Calculated properties

Q: What does harmonic transition-state theory on rev-vdW-DF2 give for the reaction Ti(CH3)2Cp2* → Ti(cyclo[CCHCHCHCH])(CH3)2(Cp)* + H* on N/Ti-terminated TiN(100) (remark: this method missed its lab check on barriers)?
A: The log10(kf/s⁻¹) at 200 °C is 1.4, the log10(kf/s⁻¹) at 300 °C is 3.2, the log10(kf/s⁻¹) at 400 °C is 4.5, the log10 of the reverse rate coefficient in s⁻¹ per surface site at 300 °C, for unit coverages of the reacting species is 6.7 and the log10 of the fraction of gas-phase collisions with the surface that lead to reaction at 300 °C is -6.8.

Task: estimate the RPBE on rescaled r²SCAN geometries result for one additional F atom incorporated in an amorphous Ta75Si25 matrix (in one simulation cell, at the highest saddle point of the most favorable long-range diffusion path, 2.10, 2.11 and 2.47 Å from neighboring Ta atoms, excluding zero-point energy) (remark: not checked against measurements; for H in metallic glasses such barriers are mostly above the measured ones; a learned potential made the glass).
Answer: Ea,perm (per atom, vs. F2 gas) -0.37 eV and energy barrier to diffusion E_diff 1.37 eV

Q: What does HSE06 give for beryllium at a substitutional site (Be(Si)) in diamond cubic silicon (space group Fd-3m) (charge -1, spin 1/2, about Cs symmetry, nucleus: Si with 4 Si at 2.36 to 2.38 Å, 5.78 Å from the atom with the most spin, mean of 2 alike) (remark: probably depends on the cell's size; the isotropic part lacks core polarization)?
A: The ²⁹Si principal hyperfine coupling constant (smallest in magnitude) is -6.62 MHz, the ²⁹Si A-tensor principal component of second-largest magnitude is -6.97 MHz and the silicon-29 hyperfine interaction along the principal axis of strongest coupling is -22.3 MHz.

Q: What does CCSD(T) with measured sublimation enthalpies give for the reaction MoO2I2(g) + 4 CH3OH(g) → Mo(s) + 4 HCHO(g) + 2 H2(g) + I2(g) + 2 H2O(g)?
A: The enthalpy of reaction at 298 K is 3.53 eV.

Task: estimate the r2SCAN result for an O atom (bonded to 1 In and 3 Ga; to 1 In and 2 Ga without the defect; 3.77 Å from the defect) at interstitial H (charge -1; as a hydroxyl; nearest metals Ga at 2.3 Å, In at 2.5 Å, In at 2.5 Å, In at 2.8 Å and Ga at 3.1 Å) in amorphous In-Ga oxide (In:Ga = 1:2) (remark: such values missed their lab check; a learned potential made the glass; metals trap two of the electrons, and in HSE06 such forms are almost never as stable as charge +1; includes a lasting rearrangement of the glass).
Answer: ¹⁷O quadrupole coupling constant (C_Q) -1.99 MHz and asymmetry parameter η of the electric field gradient tensor 0.19

Q: What does r²SCAN ΔSCF on r²SCAN+rVV10 geometries give for a C atom (in C6H17HfN2O; bonded to 3 H and C; one of 2 alike) of the adsorbed product of the step O-Hf(NEtMe)3* + H2O → O-Hf(NEtMe)2(OH)* + HNEtMe (earlier: Hf(NEtMe)4 binds at O-H and loses NEtMe as HNEtMe) on hydroxylated (001) surface of monoclinic ZrO2 with 7.5 bridging OH groups per nm² (coverage = 0.93/nm2) (remark: not checked against measurements; the product may have lower forms)?
A: The C 1s photoelectron peak shift on the binding-energy scale, taking C bonded to 3 H and one C in vapor-phase TEMAH as zero is -0.65 eV, the initial-state C 1s core-level binding-energy shift (reference: C bonded to 3 H and C in gaseous Hf(NEtMe)4) is 0.34 eV and the ΔEFS(C 1s) vs. C(3 H, C) in Hf(NEtMe)4(g) is -0.99 eV.

Q: What does HSE06 + a hydrogenic model with r²SCAN's band mass give for Er on Ge's site in Ge4SeS3 (space group P-1) (an ordered alloy, on the 2i site with 3 S neighbours at a mean 2.44 Å) (remark: this method missed its lab check; 4f levels left out)?
A: The trap level Et − Ev (+1/0) is 1.61 eV and the trap depth Ec − Et (+1/0) is 0.03 eV.

Q: What does r²SCAN+rVV10 give for wurtzite GaN co-doped with Mg (16.7% of cation sites) and Ti (16.7% of cation sites) ((0001) thin film under +2% biaxial strain, one quasirandom Ga32Mg8Ti8N48 supercell, monodomain state) (remark: not checked against measurements)?
A: The elastic modulus C11 is 279 GPa, the elastic modulus C12 is 112 GPa, the elastic modulus C13 is 104 GPa, the elastic modulus C33 is 245 GPa and the elastic modulus C44 is 87 GPa.

Task: estimate the HSE06 on r²SCAN geometries result for an ordered alloy with Sb substituting for 1 of 8 P atoms in indium phosphide (space group F-43m) (cell formula In8P7Sb, SG F-43m, charge 0, shear plane (111), shear direction [11-2], other σij = 0) (remark: not checked against measurements; a rough estimate, from a coarse k-mesh; earlier instabilities weren't tested).
Answer: theoretical strength in shear τth (estimated at the strain of the r²SCAN stress peak) 4.64 GPa

Task: estimate the r2SCAN result for an O atom (bonded to 1 In and 2 Ga; to 1 In, 2 Ga and 1 Zn without the defect; 2.59 Å from the defect) at an O vacancy holding two H (charge +2; as one H on metal and a hydroxyl; the missing O was bonded to 2 In, 1 Ga and 1 Zn; nearest metals Zn at 2.0 Å, In at 2.2 Å, In at 2.3 Å, Ga at 2.5 Å and In at 3.4 Å) in In-Ga-Zn oxide (amorphous, 1:2:1 metal atomic ratio) (remark: not checked against measurements; a learned potential made the glass; without the cell's charged background, about 0.2 eV higher per unit of positive charge; with the core hole its sign may differ).
Answer: initial-state contribution to the O 1s binding energy shift from the average over O atoms in the defect-free film 0.93 eV and O 1s binding energy shift in the initial-state approximation, relative to the same atom without the defect 0.32 eV

Q: What does r2SCAN give for an O atom (bonded to 1 Ga and 3 Zn; 3.31 Å from the defect) at an O vacancy (charge +2; the missing O was bonded to 1 Ga and 3 Zn; nearest metals Zn at 2.2 Å, Zn at 2.4 Å, Zn at 2.8 Å, Ga at 2.9 Å and Ga at 3.1 Å) in amorphous Ga-Zn-O with Ga:Zn = 1:5 (remark: such values missed their lab check; a learned potential made the glass; includes a lasting rearrangement of the glass)?
A: The ¹⁷O quadrupole coupling constant (C_Q) is 4.00 MHz and the asymmetry parameter η of the electric field gradient tensor is 0.78.

Q: What does RPBE//rev-vdW-DF2 give for the CH2N(CH)CH2* fragmentation step giving CH2NCH2* + CH* on an Pt(111) slab?
A: The forward activation barrier from the adsorbed reactant is 0.74 eV.

Task: estimate the r2SCAN result for V substituting for Ta in amorphous Ta50N32O18 (unweighted average over sites) (remark: not checked against measurements; a learned potential made the glass; sites were chosen for an easy hop of the host's atom).
Answer: binding energy to a neighboring Ta vacancy (positive = attractive) -0.26 eV and excess activation energy of vacancy-mediated hopping over Ta's own (hop barrier difference less vacancy binding) -0.20 eV

Task: estimate the RPBE//r²SCAN+rVV10 result for a neutral Bi atom on Si's site in clean Si(001)-2×1, calculated in a cell of four dimers (1.18 nm² cell) (remark: r2SCAN+rVV10 missed its lab check).
Answer: layer-9-to-top-layer segregation energy, negative values favour segregation -2.25 eV, energy change on moving the atom from the ninth to the second layer -0.81 eV, ΔE(9→3) between dimer rows, negative when favorable -0.62 eV, E_seg, 9th → 4th layer, between dimer rows (negative if favorable) -0.52 eV and energy change on moving the atom from the ninth to the sixth layer -0.23 eV

Q: What does PBEsol on r²SCAN geometries give for tin diffusion via vacancies in trigonal Ni2Al3 (space group P-3m1) (substitutional on the Al site, paired with an Al vacancy, chemical potentials limited by the elemental phases or spontaneous vacancy formation, competing compounds neglected) (remark: the same calculation in r2SCAN missed its lab check; an upper bound; diffusion in real samples may be far faster)?
A: The diffusion activation energy at the equilibrium vacancy concentration under Ni-rich conditions is 2.62 eV and the diffusion activation energy at the equilibrium vacancy concentration under Al-rich conditions is 3.66 eV.

Task: estimate the r²SCAN+rVV10//rev-vdW-DF2 result for the reaction Sc(Me-amd)Cp2* → Sc(Me-amd)(Cp)* + (Cp)* on Al/Sc-terminated Al3Sc(111) (Me-amd: N,N'-dimethylacetamidinate) (remark: this method puts whole depositions too far uphill).
Answer: reaction energy relative to isolated adsorbed species, without coadsorbate interactions -1.12 eV